Computed values

Task: estimate the DFT (r2SCAN) result for KLaTaMoO6 (P1).
Answer: volume 13.0 Å³/atom

Task: estimate the DFT (r2SCAN) result for Cu₂Zn (Fm-3m).
Answer: bulk modulus 142 GPa

Task: estimate the DFT (r2SCAN) result for Mo2C (P-31m).
Answer: bulk modulus 311 GPa
In experiments on Mo2C (phase not stated), the bulk modulus is 307 GPa.

Q: What does r2SCAN+rVV10 give for Cu₃SiTe (P2₁)?
A: The density is 6.63 g/cm³, the energy above competing phases is 71 meV/atom, the cohesive energy is 3.97 eV/atom and the states at Fermi level is 0.19 per eV per atom.

Task: estimate the DFT (r2SCAN) result for the TiCr₃Al₂ (01-11) surface (P-3m1).
Answer: work function 3.85 eV

Q: What does r2SCAN+rVV10 give for Mg₂Sc₂O₅ (Cmcm)?
A: The net magnetic moment is 0.00 μB/atom.

Task: estimate the r2SCAN+rVV10 result for CuGe2Sb2 (P-3m1).
Answer: net magnetic moment 0.00 μB/atom

Q: What does DFT (r2SCAN) give for Gd3RuO6 (P21/c)?
A: The formation energy is -2.94 eV/atom.

Q: What does DFT (r2SCAN) give for TaSi (Cmcm)?
A: The density is 10.75 g/cm³, the energy above competing phases is 157 meV/atom, the cohesive energy is 6.73 eV/atom and the states at Fermi level is 0.34 per eV per atom.

Task: estimate the r2SCAN+U result for CoNbF₆ (I4/mmm).
Answer: volume 13.5 Å³/atom

Task: estimate the DFT (r2SCAN) result for CrZr₄O₈ (P2₁2₁2).
Answer: formation energy -3.35 eV/atom

Task: estimate the DFT (r2SCAN) result for neodymium sesquiselenide (Pnma) (no spin).
Answer: formation energy -2.21 eV/atom
In experiments on Nd2Se3 (I-43d), the formation enthalpy is -225 kcal/mol (298 K).

Task: estimate the DFT (r2SCAN) result for the lithium aluminum selenide (102) surface (I-42d).
Answer: surface energy 0.59 J/m2

Q: What does DFT (r2SCAN) give for Mg₂Al₄Se₇S (R3m)?
A: The density is 3.62 g/cm³, the energy above competing phases is 23 meV/atom and the cohesive energy is 3.92 eV/atom.

Task: estimate the DFT (r2SCAN) result for Ba4CuN3 (P2/m).
Answer: volume 26.8 Å³/atom

Task: estimate the r2SCAN+rVV10 result for Cu₂SeO₆ (P-1).
Answer: density 4.91 g/cm³, energy above competing phases 32 meV/atom and cohesive energy 3.77 eV/atom

Task: estimate the r2SCAN+U result for MgFeHfVO₆ (R3).
Answer: largest atomic moment 3.89 μB, magnetisation 0.32 T and lead of parallel spins over the best other order -100 meV per magnetic atom

Q: What does hybrid DFT (HSE06) give for silicon pyrophosphate (C2/c)?
A: The calculated band gap is 7.39 eV.

Task: estimate the DFT (r2SCAN) result for Sc₃MgCo₂ (P4/mmm).
Answer: largest atomic moment 1.32 μB, magnetisation 0.11 T, size of the spin polarisation at Fermi level 86 % and lead of parallel spins over the best other order 12 meV per magnetic atom

Q: What does r2SCAN+rVV10 give for Mn₂Sc₂Se₅ (P-1)?
A: The calculated least direct gap is 1.17 eV.

Task: estimate the r2SCAN+rVV10 result for Hg2ZnS3 (Cmc21).
Answer: density 6.70 g/cm³, energy above competing phases 32 meV/atom and cohesive energy 2.52 eV/atom

Task: estimate the DFT (r2SCAN) result for Nb₄CrMn₂Be₆ (R-3m).
Answer: volume 12.6 Å³/atom

Task: estimate the DFT (r2SCAN) result for Li₄NbO₅ (P-1) (remark: the magnetic order is undecided).
Answer: net magnetic moment 0.10 μB/atom

Task: estimate the r2SCAN+U result for copper(II) molybdate (Cmcm).
Answer: bulk modulus 75 GPa
Measurements on CuMoO4 (α, P-1) find a bulk modulus of 67 GPa (powder, second-order Birch-Murnaghan fit, B0' fixed at 4, high-pressure XRD).

Task: estimate the r2SCAN+U result for CrMoO₃ (P-3).
Answer: volume 10.8 Å³/atom

Task: estimate the DFT (r2SCAN) result for W₂CuSn (P3).
Answer: density 11.81 g/cm³, energy above competing phases 73 meV/atom, cohesive energy 5.70 eV/atom and states at Fermi level 0.32 per eV per atom

Q: What does PBEsol+DMFT at 1200 K with a fixed double counting, paramagnetic give for Ti₂MnIn (P4/mmm) (double counting: fixed, bands: pbesol, kelvin: 1200)?
A: The paramagnet's gap by DMFT is 0.0 eV, the mass enhancement by DMFT is 1.28, the electronic heat capacity coefficient γ by DMFT, per formula unit is 7.2 mJ/(mol K²), the paramagnet's largest lasting local moment along one axis by DMFT is 0.72 μB and the largest instantaneous local moment along one axis by DMFT is 1.98 μB.

Task: estimate the DFT (r2SCAN) result for Ba₃Fe₄Ru₂Ge₆ (I4/mmm).
Answer: formation energy -0.33 eV/atom

Q: What does DFT (r2SCAN) give for ErFe₃N₄ (Pnma)?
A: The formation energy is -0.55 eV/atom.

Task: estimate the DFT (PBEsol) result for CoSi2P3 (Imm2).
Answer: density 3.43 g/cm³, energy above competing phases 214 meV/atom and states at Fermi level 0.46 per eV per atom

Q: What does DFT (r2SCAN) give for HgCd₂TeSe₂ (Imm2)?
A: The volume is 31.1 Å³/atom.

Task: estimate the DFT (r2SCAN) result for Zr₂WN₄ (P2₁).
Answer: calculated least direct gap 0.94 eV